First-principles data

Calculations on a bilayer of BiTeCl (Cl-Bi-Te from the bottom) on BiTeCl (Te-Bi-Cl from the bottom) sliding from AbC AcB to AbC BaC stacking (sites lettered from the bottom, anions in capitals) with DFT (LDA) (remark: not checked against measurements) yield a 2D stiffness coefficient C11 of a single layer of 32.0 N/m and a 2D stiffness coefficient C12 of a single layer of 8.3 N/m.
Calculations on an In atom (bonded to 5 O at 2.06 to 2.21 Å) (the lower in coupling of 2 such) in amorphous In-Zn oxide (In:Zn = 5:1) (defect-free, quenched sample 5) with LAK on r²SCAN geometries (remark: such values missed their lab check, which had only other elements; a learned potential made the glass) yield a ¹¹⁵In quadrupole coupling C_Q (eQV_zz/h) of 207 MHz.
With optB88-vdW//rev-vdW-DF2, we obtain for the reaction HCOOH* → CHOH* + O* on Ru(0001) precovered with 1.3 hfac per nm² (1.59 nm² cell, hfac: hexafluoroacetylacetonate) (remark: the same calculation in rev-vdW-DF2 missed its lab check on clean surfaces' barriers; any barrier to entering the layer is left out) a saddle-point energy with respect to the gaseous reactant of -0.26 eV.
Calculations on polar orthorhombic (Pca21) Hf0.5Zr0.5O2 with Sr on 3.12% of the cation sites and compensating vacancies on 1.56% of the O sites ((001) film at +2% biaxial strain, one quasi-random Zr16Hf15SrO63 cell, uniform polarization reversal with oxygen crossing the cation planes, through Pbcm) with HSE06 on r²SCAN+rVV10 geometries (remark: not checked against measurements) yield a ferroelectric switching barrier of 186.4 meV per formula unit.
Calculations on W(cyclo[CCHCHCHCHCH])* on W(110) with RPBE//rev-vdW-DF2 (remark: the same calculation in rev-vdW-DF2 missed its lab check; an adsorbate's ring lies on the surface, and has nearly left its metal) yield a formation energy relative to W(s), CH4(g) and H2(g) of 7.49 eV.
Calculations on ZB Al0.67Sc0.33N containing 2.08% zinc and 2.08% hafnium (cation basis) (stress-free, one quasi-random Al30Sc16HfZnN48 cell) with DFT (LDA) (remark: not checked against measurements) yield an energy difference from the wurtzite phase, E − E_wurtzite of 113.2 meV per formula unit.
With DD-PBE0 on HSE06 geometries, we obtain for a pair made of Si on the C site and a vanadium substitutional on Si in 4H-SiC (4H polytype, charge -1, spin 1, on the quasi-cubic site of C and the quasi-cubic site of Si, about C3v symmetry, nucleus: Si with 4 C at 1.89 to 1.91 Å, 4.33 Å from the atom with the most spin) a N↑ − N↓ in the atom's Voronoi cell of 0.004 electrons.
Calculations on a Zn atom (with a share of the trapped electrons; neighbours O at 2.01, 2.01 and 2.12 Å; nearest metal Zn at 2.42 Å; 4.44 Å from the defect) at interstitial H (charge -1; as a hydroxyl; nearest metals Zn at 2.5 Å, Ga at 2.7 Å, Zn at 2.7 Å, In at 2.9 Å and In at 2.9 Å) in amorphous In-Ga-Zn oxide (In:Ga:Zn = 2:1:3) with DFT (r2SCAN) (remark: such values missed their lab check; a learned potential made the glass; it may ionize in a larger cell; metals trap two of the electrons, and in HSE06 such forms are almost never as stable as charge +1; includes a lasting rearrangement of the glass) yield a QCC C_Q for Zn-67 of 25.9 MHz and an EFG asymmetry parameter η of 0.42.
Calculations on the band of the torsion of NH2 bonded to Hf (mixed with the bend of OH bonded to Hf and Si; one mode per cell) at the reacting site after the step O-HfBr3* + NH3 → O-HfBr2(NH2)* + HBr (earlier: HfBr4 binds at O-H and loses Br as HBr) on α-cristobalite SiO2(101) with 4.9 single silanols per nm² (1.6 nm² cell) with DFT (PBEsol) (remark: such values missed their lab check in r2SCAN+rVV10; another conformer than in r2SCAN+rVV10; the product may have lower forms; less sure, as it couples to atoms that were held) yield a harmonic frequency of 414 cm⁻¹.
Calculations on the gas-phase ion-pair formation e⁻ + ScCl2(NiPr2) → ScCl2⁻ + NiPr2⁺ (rearranged) + e⁻ with r²SCAN-D4//ωB97X-D3(BJ) (remark: not checked against measurements) yield a 0 K thermochemical threshold energy of 7.22 eV.
Calculations on a hydroxyl's O at interstitial H (charge +1) in amorphous 1:1:2 indium-gallium-zinc oxide with LAK with a full core hole on r²SCAN geometries (remark: such values missed their lab check; a learned potential made the glass; some sites include a lasting rearrangement of the glass) yield a centre of gravity of the oxygen K-edge X-ray absorption from 528 to 548 eV, with 1 eV broadening and the energy scale set by the measured ZnO peak, largest of 34 site values of 539.96 eV, a 1σ(E_centroid) for O K-edge XAS over 34 sites of 0.26 eV, a centre of gravity of the oxygen K-edge absorption spectrum in the range 528–548 eV (broadened by 1 eV, calibrated to the experimental ZnO peak), mean for the 4 sites with 1 Ga and 1 Zn nearest neighbours of 539.27 eV, a centre of gravity of the oxygen K-edge absorption spectrum in the range 528–548 eV (broadened by 1 eV, calibrated to the experimental ZnO peak), mean for the 7 sites with 2 In and 1 Zn nearest neighbours of 539.12 eV, a centre of gravity of the oxygen K-edge absorption spectrum in the range 528–548 eV (broadened by 1 eV, calibrated to the experimental ZnO peak), mean for the 3 sites with 1 In and 1 Ga nearest neighbours of 539.47 eV and an O K-edge XAS centroid (528–548 eV, 1 eV broadening, calibrated to the measured ZnO peak, averaged over the 3 O sites bonded to 1 In, 1 Ga and 1 Zn) of 539.65 eV.
Calculations on the reaction In* + 3 F* + CF3COOH(g) → In vacancy + InF2(CF3COO)(g) + HF(g) at a top In atom (originally bonded to 6 F) on (01-12) InF3 (1.17 nm² cell) with HSE06-D3(BJ)//r²SCAN+rVV10 (remark: r2SCAN+rVV10 missed its lab check on which materials etch) yield an overall reaction energy per atom removed of 4.35 eV.